DFT results

PBE0-D3(BJ)//ωB97X-D3(BJ) predicts that the gas-phase dissociation GeMeCl → GeMe + Cl (remark: not checked against measurements) has a bond dissociation energy at 0 K of 4.16 eV.

r2SCAN-D4//ωB97X-D3(BJ) predicts that the gas-phase dissociation Si(iBu)F3 → SiF3 + iBu (remark: not checked against measurements) has a bond dissociation energy at 0 K of 3.89 eV.

B2GP-PLYP-D3(BJ)//ωB97X-D3(BJ) predicts that the gas-phase dissociation InMe(SH) → In(SH) + CH3 (remark: not checked against measurements) has a bond dissociation energy at 0 K of 0.72 eV.

B2GP-PLYP-D3(BJ)//ωB97X-D3(BJ) predicts that the gas-phase dissociation TaCl5(C2H4) → TaCl5 + C2H4 (remark: not checked against measurements) has a bond dissociation energy at 0 K of 0.36 eV.

CCSD(T)//ωB97X-D3(BJ) predicts that the gas-phase dissociation Si2H5(NiPr2) → NiPr2 + Si2H5 (parent molecule: (diisopropylamino)disilane) (remark: not checked against measurements) has a bond dissociation energy at 0 K of 3.65 eV.

ωB97M-V//ωB97X-D3(BJ) gives the removal of CH3 from gaseous CH3CF2 to leave CF2 (parent molecule: 1,1-difluoroethyl radical) (remark: not checked against measurements) a bond dissociation energy at 0 K of 2.49 eV.

CCSD(T)//ωB97X-D3(BJ) predicts that the gas-phase dissociation MoH2Cl3 → MoHCl3 + H (remark: not checked against measurements) has a bond dissociation energy at 0 K of 1.92 eV.

r2SCAN-D4//ωB97X-D3(BJ) predicts that the removal of PF3 from gaseous Rh(CO)(PF3) to leave Rh(CO) (remark: not checked against measurements) has a bond dissociation energy at 0 K of 1.83 eV.

B2GP-PLYP-D3(BJ)//ωB97X-D3(BJ) gives the gas-phase dissociation MeN=CH2 → H2CN + CH3 (parent molecule: N-methylmethanimine) (remark: not checked against measurements) a bond dissociation energy at 0 K of 3.01 eV.

PBE0-D3(BJ)//ωB97X-D3(BJ) gives the gas-phase dissociation TeH(vinyl) → TeH + C2H3 (remark: not checked against measurements) a bond dissociation energy at 0 K of 2.57 eV.

PBE0-D3(BJ)//ωB97X-D3(BJ) gives the gas-phase dissociation GeCl3(Me-amd) → GeCl3 + Me-amd (Me-amd: N,N'-dimethylacetamidinato) (remark: not checked against measurements) a bond dissociation energy at 0 K of 3.22 eV.

r2SCAN-D4//ωB97X-D3(BJ) gives the gas-phase dissociation Htfac → CH3C(O)CHCCF3 + OH (parent molecule: trifluoroacetylacetone (enol)) (remark: not checked against measurements) a bond dissociation energy at 0 K of 5.04 eV.

r2SCAN-D4//ωB97X-D3(BJ) gives the removal of NH2 from gaseous BCl2(NH2) to leave BCl2 (remark: not checked against measurements) a bond dissociation energy at 0 K of 5.45 eV.

B2GP-PLYP-D3(BJ)//ωB97X-D3(BJ) gives the gas-phase dissociation InMe(dmae) → InMe + dmae (dmae: 2-dimethylaminoethoxo) (remark: not checked against measurements) a bond dissociation energy at 0 K of 2.50 eV.

r2SCAN-D4//ωB97X-D3(BJ) gives the gas-phase dissociation CH → C + H (remark: not checked against measurements) a bond dissociation energy at 0 K of 3.34 eV.

ωB97M-V//ωB97X-D3(BJ) predicts that TaCl2I → TaCl2 + I (gas phase) (remark: not checked against measurements; a ground state's spin is unsure) has a bond dissociation energy at 0 K of 3.28 eV.

r2SCAN-D4//ωB97X-D3(BJ) gives the gas-phase dissociation Si(iBu)Cl2 → Si(iBu)Cl + Cl (remark: not checked against measurements) a bond dissociation energy at 0 K of 3.72 eV.

CCSD(T)//ωB97X-D3(BJ) predicts that CH2FCF3 → CH2FCF2 + F (gas phase) (parent molecule: 1,1,1,2-tetrafluoroethane) (remark: not checked against measurements) has a bond dissociation energy at 0 K of 5.39 eV.

B2GP-PLYP-D3(BJ)//ωB97X-D3(BJ) gives the gas-phase dissociation SeMeCl → SeCl + CH3 (remark: not checked against measurements) a bond dissociation energy at 0 K of 2.53 eV.

B2GP-PLYP-D3(BJ)//ωB97X-D3(BJ) gives GaH2Cl → GaH2 + Cl (gas phase) (remark: not checked against measurements) a bond dissociation energy at 0 K of 4.55 eV.

CCSD(T)//ωB97X-D3(BJ) gives the removal of SiH3 from gaseous In(SiH3)2 to leave In(SiH3) (remark: not checked against measurements) a bond dissociation energy at 0 K of 1.18 eV.

B2GP-PLYP-D3(BJ)//ωB97X-D3(BJ) predicts that the removal of NH2 from gaseous Ir(NH2)3 to leave Ir(NH2)2 (remark: not checked against measurements; includes a large, rough spin-orbit shift) has a bond dissociation energy at 0 K of 3.49 eV.

r2SCAN-D4//ωB97X-D3(BJ) gives the gas-phase dissociation GaMe3(OMe2) → GaMe3 + Me2O (remark: not checked against measurements) a bond dissociation energy at 0 K of 0.54 eV.

r2SCAN-D4//ωB97X-D3(BJ) predicts that the removal of SH from gaseous PCl2(SH) to leave PCl2 (remark: not checked against measurements) has a bond dissociation energy at 0 K of 2.54 eV.

CCSD(T)//ωB97X-D3(BJ) predicts that the gas-phase dissociation TeCl(SMe) → TeCl + SMe (remark: not checked against measurements) has a bond dissociation energy at 0 K of 2.19 eV.

B2GP-PLYP-D3(BJ)//ωB97X-D3(BJ) gives the gas-phase dissociation Ge(allyl)Cl3 → GeCl3 + allyl (remark: not checked against measurements) a bond dissociation energy at 0 K of 2.74 eV.

r2SCAN-D4//ωB97X-D3(BJ) gives CHFBr2 → CHBr2 + F (gas phase) (remark: not checked against measurements) a bond dissociation energy at 0 K of 4.48 eV.

PBE0-D3(BJ)//ωB97X-D3(BJ) gives the gas-phase dissociation AcOnBu → nBu + OAc (parent molecule: butyl acetate) (remark: not checked against measurements) a bond dissociation energy at 0 K of 3.58 eV.

CCSD(T)//ωB97X-D3(BJ) predicts that the gas-phase dissociation IrO2F → IrO2 + F (remark: not checked against measurements; some of this molecule's thresholds have a large triples correction) has a bond dissociation energy at 0 K of 4.07 eV.

B2GP-PLYP-D3(BJ)//ωB97X-D3(BJ) gives SO2Br2 → SOBr2 + O (gas phase) (remark: not checked against measurements) a bond dissociation energy at 0 K of 3.85 eV.

CCSD(T)//ωB97X-D3(BJ) gives the removal of NH3 from gaseous ScCl3(NH3) to leave ScCl3 (remark: not checked against measurements) a bond dissociation energy at 0 K of 1.65 eV.

B2GP-PLYP-D3(BJ)//ωB97X-D3(BJ) predicts that the gas-phase dissociation tBuCHO → CH3C(CH2)(CH3)CHO + H (parent molecule: 2,2-dimethylpropanal) (remark: not checked against measurements) has a bond dissociation energy at 0 K of 4.22 eV.